Hf<sub>5</sub>CuZn<sub>4</sub> (space group P4/mmm, #123) by r2SCAN => mean atoms-in-molecules (AIM) charge on Hf 1.12 e, mean atoms-in-molecules (AIM) charge on Cu -1.26 e, mean atoms-in-molecules (AIM) charge on Zn -1.08 e
TlSbP<sub>2</sub>Se<sub>6</sub> (space group P2<sub>1</sub>, #4) by r²SCAN+rVV10 => bulk-to-shear modulus ratio 2.09, longitudinal wave speed c<sub>L</sub> 2.57 km s⁻¹, shear wave velocity 1.39 km s⁻¹, mean acoustic wave velocity 1.55 km s⁻¹, Debye temp. 154 K, minimum lattice thermal conductivity κ<sub>min</sub> 0.33 W/m·K
Na<sub>4</sub>PuO<sub>4</sub>(OH)<sub>3</sub>·2H<sub>2</sub>O (space group P-1, #2) by r2SCAN => d<sub>NN</sub>(O–H) 0.97 angstrom, d<sub>NN</sub>(Pu–O) 1.87 angstrom, d<sub>NN</sub>(Na–O) 2.31 angstrom
Hf<sub>3</sub>Zr<sub>4</sub>P<sub>8</sub> (space group C2/m, #12) by r2SCAN => unscreened free-electron (Drude) plasma energy 4.89 eV, lowest volume plasmon energy E<sub>p</sub> 19.02 eV, opaque-surface solar absorptance α<sub>sol</sub> 49 %, luminous transmittance T<sub>lum</sub> for a 10 nm thin film 41 %, width of the hyperbolic region 0.00 eV, interband ε<sub>2</sub> averaged over 800–2500 nm 13
MgZnGa (space group C2/m) by r2SCAN => N(E<sub>F</sub>) 0.27 per eV per atom
ZrNiRhPd (space group Pmmm) by r2SCAN => ε<sub>2</sub> at 0.5 eV excluding the intraband (Drude) term 18, ε<sub>2</sub> at 0.75 eV excluding the intraband (Drude) term 20, ε<sub>2</sub> at 1 eV excluding the intraband (Drude) term 21, ε<sub>2</sub> at 1.25 eV excluding the intraband (Drude) term 14, ε<sub>2</sub> at 1.5 eV excluding the intraband (Drude) term 16, ε<sub>2</sub> at 2 eV excluding the intraband (Drude) term 32
Sc2SiSb (space group Cmcm) by r2SCAN => Fermi-level density of states g(E<sub>F</sub>) in the presence of SOC 0.30 per eV per atom
BaMn(SeO<sub>4</sub>)<sub>2</sub> (space group R-3, #148) by HSE06 => max abs(m) in Mn atomic spheres 4.31 μ_B